Calculated properties

- weberite-type Ba2U2O7: DFT-r2SCAN heat of formation -3.5 eV atom⁻¹ [expt.: Ba2U2O7 (phase not stated): formation enthalpy -3740 kJ/mol (298.15 K, solution calorimetry)]
- Ba8LuCr7F40 (No. 1): r2SCAN+U theoretical band gap 3.8 eV
- Rh7ReSe36Cl24 (P1): r2SCAN+rVV10 (remark: the magnetic order is undecided) magnetization M 0.0 Bohr magnetons per atom
- Fe4CoAl2 (No. 160): DFT-r2SCAN magnetization M 1.5 Bohr magnetons per atom
- Hf3InB2 (No. 194): DFT-r2SCAN average volume per atom 17 Å³ per atom
- LaGeBi (No. 63), (1 1 1) surface: DFT-r2SCAN surface energy γ 0.7 J/m2
- L12 MgAg3 (Pm-3m): DFT-r2SCAN magnetization M 0.0 Bohr magnetons per atom
- VSi28C3 (I-43m): B3LYP average volume per atom 19 Å³ per atom
- Gd3Pd2 (No. 55): DFT-r2SCAN (remark: 23% if the elements aren't told apart) fraction of the Wulff shape covered by the predominant {hkl} family 17.1 %
- LiNiBi2 (No. 164): DFT-r2SCAN mass density 9.21 g/cc, formation energy ΔE_cp relative to the most competing phases 28 meV/atom, atomization energy per atom 2.90 eV atom⁻¹, total DOS at the Fermi energy 0.30 per eV per atom
- Al2CS (No. 166): a fit to the RPA's screening (on r2SCAN's bands) inverse screening radius 1.29 Å⁻¹
- Mg2(BO3)F (No. 62): r2SCAN+U, scaled to measurement Mn²⁺ luminescence energy from r2SCAN+U 1.79 eV
- CuSc5Se4 (I4/m): DFT-HSE06 theoretical band gap 0.0 eV
- 3R-CuRhO2: DFT-r2SCAN heat of formation -0.8 eV atom⁻¹
- Nb5Te2 (No. 139): rev-vdW-DF2 heat of formation -0.2 eV atom⁻¹
- ZnMnO3 (R-3): r2SCAN+U mass density 5.72 g/cc, formation energy ΔE_cp relative to the most competing phases 8 meV/atom
- Ra4TiAs4 (No. 218): r2SCAN+rVV10 average volume per atom 36 Å³ per atom
- LaYMg6 (No. 166), (01-18) surface: DFT-r2SCAN r2SCAN molecular adsorption energy of H2 -0.25 eV
- SnSb4Se8 (No. 216), (1 1 0) surface: r2SCAN+rVV10 surface energy γ 0.3 J/m2
- HfPd (No. 63): DFT-r2SCAN mass density 12.80 g/cc, atomization energy per atom 5.92 eV atom⁻¹, total DOS at the Fermi energy 0.566 per eV per atom
- Hf6NiSb2 (P-62m): DFT-r2SCAN mass density 12.36 g/cc, formation energy ΔE_cp relative to the most competing phases -67 meV/atom, atomization energy per atom 5.87 eV atom⁻¹, total DOS at the Fermi energy 0.54 per eV per atom
- MgHg2CdTe4 (No. 82): DFT-HSE06 theoretical band gap 1.2 eV
- ordered Cd0.75Zn0.25S (No. 215): r2SCAN+rVV10, without spin-orbit coupling, at 300 K DOS effective mass of electrons m_de 0.17 m_e, m*_DOS,h 2.60 m_e
- Sc2BiSe (No. 194), (20-21) surface: DFT-r2SCAN surface energy γ 0.8 J/m2
- Ba2SrIn2O6 (No. 139): DFT-r2SCAN magnetization M 0.0 Bohr magnetons per atom
- L21 Ni2MnGa: r2SCAN+rVV10 largest atomic magnetic moment 3.63 Bohr magnetons, magnetization 1.16 T, magnitude of the spin polarisation of the Fermi-level density of states 56 %, ferromagnetic stabilization energy relative to the lowest competing magnetic order 40 meV per magnetic atom [expt.: ordered moment 2.27 μB (for Mn, 230 K, Mn on Mn site), saturation magnetisation 0.603 T (Heusler, 290 K)]
- FeB-type ZrGe: DFT-r2SCAN modulus of rigidity 76 GPa, Young's modulus E 191 GPa
- Cu2GeTeS2 (No. 44): r2SCAN+rVV10 modulus of rigidity 33 GPa, Young's modulus E 86 GPa
- FeAs2O6 (No. 162), V_O⁰ defect: r2SCAN+U vacancy-induced change in total magnetic moment 0.00 Bohr magnetons
- CaTb3Mn4O12 (No. 6): DFT-r2SCAN (remark: 4f moments left out) largest atomic magnetic moment 3.19 Bohr magnetons, magnetization 0.80 T, magnitude of the spin polarisation of the Fermi-level density of states 100 %, ferromagnetic stabilization energy relative to the lowest competing magnetic order 53.7 meV per magnetic atom
- PrTaO4 (I41/amd): DFT-HSE06 (remark: 4f levels left out) theoretical smallest direct gap 6.13 eV
- ZrSn3 (No. 221): r2SCAN+rVV10 average volume per atom 24 Å³ per atom